First-principles data

crystal, space group, system, functional, result
Pb4Sn3S7, Imm2, -, HSE06 hybrid DFT, "calculated direct gap E_g,dir 0.215 eV"
In6GaP2Sb5, R3m, -, r2SCAN meta-GGA, mean atomic volume 31.7 Å³/atom
Li2HgGeS2Se2, Fmm2, -2% biaxial strain parallel to (001), HSE06 hybrid DFT, lattice parameter a 7.795 angstrom; unit-cell parameter b 7.962 angstrom; c-axis length 11.63 angstrom; mass density 4.687 g/cm3; avg. NN distance r_NN 2.346 angstrom; minimum first-shell coordination distance d_min of S 2.227 angstrom
SnNi3S4, P-43m, -, DFT (PBEsol), mass density 5.360 g/cm3; avg. NN distance r_NN 2.340 angstrom; lattice parameter a 5.079 angstrom; mean Sn-site bond distance (CN = 4) 2.499 angstrom